Formula, Space group, Case, Method, Enthalpy of formation [eV atom⁻¹], experiment
Mo₂FeRu₂Si, "P6̄m2, No. 187", -, r²SCAN, 0.06, -
CuMg₂NiO₄, "Imma, No. 74", -, r2SCAN+U, -1.99, -
Mn₂Co₄Si, "R3̄m, No. 166", -, r²SCAN, -0.10, -
Ba₂ZnSe₃, "P4/nmm, No. 129", spin-paired calculation, r²SCAN, -1.79, -
SrMgZr₃CN₄, "R3m, No. 160", -, r²SCAN, -1.43, -
AgHg₆InSi₄O₄F₂₄, "C2, No. 5", -, r²SCAN, -2.36, -
AuAlWO₆, "C2, No. 5", spin-paired calculation, r²SCAN, -1.87, -
Co₂B₂O₃Se₃, "P1, No. 1", -, r2SCAN+rVV10, -1.39, -
Lu2RuO5, C2/c, -, r²SCAN, -2.78, -
ScCoNi3As4, Pmm2, -, r2SCAN+rVV10, -0.49, -
Cu₆ZnSn, "P1̄, No. 2", -, r²SCAN, -0.02, -
Sr₃As₄O₁₂I₂, "R3̄, No. 148", -, r2SCAN+rVV10, -1.98, -
BiWO₄, "P2₁/c, No. 14", -, r2SCAN+U, -1.86, -
silicon(IV) oxide (SiO₂), "Ia3̄d, No. 230", -, r2SCAN0, -3.09, SiO2 (phase not stated): formation enthalpy = -908.3 kJ/mol (298 K)
LaGaAl, "P6̄m2, No. 187", -, r²SCAN, -0.69, -
TiVS₂, "P3̄m1, No. 164", -, r²SCAN, -1.42, -
Ba₂Si(BF₄)₂F₆, "C2/m, No. 12", -, r²SCAN, -3.62, -
Bi₂WTe₅, "P3, No. 143", -, r2SCAN+rVV10, -0.07, -
dizirconium silicide (Zr₂Si), "P6̄2m, No. 189", -, r²SCAN, -0.77, Zr2Si (I4/mcm): formation enthalpy = -49.8 kcal/mol (298 K)
KNdF4, Pnma, -, r2SCAN0, -4.11, -
HfAs, "Fm3̄m, No. 225", spin-paired calculation, r2SCAN+rVV10, -1.08, -
BiFe₃O₆, "Pna2₁, No. 33", -, r2SCAN+U+rVV10, -1.58, -
Mo₅As₄, "I4/m, No. 87", -, r²SCAN, -0.32, -
Ni2Sb2Se5, Cmc21, -, r2SCAN+rVV10, -0.27, -